| compound | space group | case | method | volume [Å³/atom] |
|---|---|---|---|---|
| AgSbSe | Pnma | uniaxial strain ε = +0.8% along [001] | PET-OMat-S (machine-learned potential) | 30.2 |
| MgGe2I6 | C2/m | - | rev-vdW-DF2 | 35.4 |
| Zr3AlC | Pm-3m | - | N12 | 17.9 |
| ordered Hg0.5Mg0.5S | R3m | - | DFT (LDA) | 23.2 |